First-principles data

Formula  Space group  Functional  Result
tetragonal TaVWCrAgAl  P4/nmm  r2SCAN meta-GGA  density 10.91 g/cm³; energy above competing phases 179 meV/atom; cohesive energy 5.08 eV/atom; states at Fermi level 0.67 per eV per atom
orthorhombic SrCu3SbO5  Pmmm  r2SCAN meta-GGA  density 5.70 g/cm³; energy above competing phases 190 meV/atom; cohesive energy 4.35 eV/atom
Fe2ScSbS5  P21/m  r2SCAN+rVV10  density 3.97 g/cm³; energy above competing phases 214 meV/atom; cohesive energy 4.33 eV/atom; states at Fermi level 0.47 per eV per atom
hexagonal Ba2CuO2(BO3)  P63/m  r2SCAN meta-GGA  density 4.96 g/cm³; energy above competing phases 179 meV/atom; cohesive energy 5.38 eV/atom